| formula | space group | case | theory | result |
|---|---|---|---|---|
| PtSe<sub>2</sub>Te<sub>2</sub>V | P3m1, #156 | fixed TaPtSe<sub>2</sub>Te<sub>2</sub> cell | rev-vdW-DF2 | mean distance to the closest neighbouring atom 2.597 angstrom; mean bond length between the V site and its 6 nearest neighbours 2.651 angstrom |
| AuBiCoIn | Pmn2<sub>1</sub>, #31 | +1.5% shear deformation between [001] and [010] | r²SCAN | mean distance to the closest neighbouring atom 2.654 angstrom; shortest Au–neighbor distance in the first coordination shell 2.736 angstrom; largest Au–ligand distance in the first coordination shell 3.491 angstrom |
| Rb4Au7Sn2 | R-3m | +1.5% uniaxial strain along [0001], other dimensions held | r²SCAN | mean distance to the closest neighbouring atom 2.957 angstrom; shortest Rb–neighbor distance in the first coordination shell 3.650 angstrom; largest Rb–ligand distance in the first coordination shell 4.478 angstrom |
| 2H-lead iodide | - | under biaxial strain of -2.25% in the (0001) plane, other dimensions fixed | PBE+D3(BJ) | mean distance to the closest neighbouring atom 3.218 angstrom; shortest Pb–neighbor distance in the first coordination shell 3.218 angstrom; largest Pb–ligand distance in the first coordination shell 3.218 angstrom |
| SnWO5 | Pmn21 | -3% biaxial strain in the (001) plane, other dimensions held | GGA-PBE | mean distance to the closest neighbouring atom 1.874 angstrom; shortest O–neighbor distance in the first coordination shell 1.775 angstrom; largest O–ligand distance in the first coordination shell 2.091 angstrom |
| Al<sub>2</sub>CuPt | P2<sub>1</sub>, #4 | +1.2% shear deformation between [100] and [010] | GGA-PBEsol | mean distance to the closest neighbouring atom 2.527 angstrom; shortest Cu–neighbor distance in the first coordination shell 2.514 angstrom; largest Cu–ligand distance in the first coordination shell 3.053 angstrom |
| Au2CuIn | P4/mmm | +3% biaxial strain in the (001) plane, other dimensions held | GGA-PBE | mean distance to the closest neighbouring atom 2.933 angstrom; shortest Cu–neighbor distance in the first coordination shell 2.933 angstrom; largest Cu–ligand distance in the first coordination shell 3.073 angstrom |
| HfTiB2 | P21/m | +1% biaxial strain in the (001) plane, other dimensions held | GGA-PBE | mean distance to the closest neighbouring atom 2.153 angstrom; shortest B–neighbor distance in the first coordination shell 1.863 angstrom; largest B–ligand distance in the first coordination shell 1.869 angstrom |
| HfN<sub>2</sub>V | P-6m2, #187 | - | GGA-PBEsol | mean distance to the closest neighbouring atom 2.121 angstrom; cell parameter a 2.933 angstrom; unit-cell parameter c 5.295 angstrom; mean bond length between the V site and its 6 nearest neighbours 2.092 angstrom |
| AsPTa<sub>2</sub> | Imm2, #44 | under biaxial strain of -2.25% in the (001) plane, other dimensions fixed | GGA-PBE | mean distance to the closest neighbouring atom 2.521 angstrom; shortest As–neighbor distance in the first coordination shell 2.568 angstrom; largest As–ligand distance in the first coordination shell 2.588 angstrom |
| silicon phosphide | - | nanosheet | GGA-PBEsol | mean distance to the closest neighbouring atom 2.264 angstrom; thickness between the outermost atoms 4.745 angstrom; cell parameter a 3.500 angstrom; length of lattice vector b 20.31 angstrom; mean bond length between the Si site and its 4 nearest neighbours 2.288 angstrom |
| AlIn<sub>6</sub>Sb<sub>7</sub> | R3, #146 | under biaxial strain of -3.6% in the (0001) plane, other dimensions fixed | GGA-PBE | mean distance to the closest neighbouring atom 2.740 angstrom; shortest Al–neighbor distance in the first coordination shell 2.644 angstrom; largest Al–ligand distance in the first coordination shell 2.668 angstrom |
| AgAl<sub>2</sub>Ti | R3m, #160 | fixed TiCuAl<sub>2</sub> cell | GGA-PBE | mean distance to the closest neighbouring atom 2.727 angstrom; mean bond length between the Ag site and its 12 nearest neighbours 2.801 angstrom |
| MgPd<sub>2</sub>Sn<sub>2</sub> | P4/nmm, #129 | fixed EuPd<sub>2</sub>Sn<sub>2</sub> cell | GGA-PBEsol | mean distance to the closest neighbouring atom 2.664 angstrom; mean bond length between the Mg site and its 16 nearest neighbours 3.491 angstrom |
| Al<sub>2</sub>CuNi | R3m, #160 | fixed AgCuAl<sub>2</sub> cell | GGA-PBE | mean distance to the closest neighbouring atom 2.591 angstrom; mean bond length between the Ni site and its 12 nearest neighbours 2.733 angstrom |
| AsGa<sub>3</sub>InP<sub>3</sub> | Cm, #8 | under biaxial strain of -3% in the (001) plane, other dimensions fixed | GGA-PBEsol | mean distance to the closest neighbouring atom 2.336 angstrom; shortest Ga–neighbor distance in the first coordination shell 2.296 angstrom; largest Ga–ligand distance in the first coordination shell 2.427 angstrom |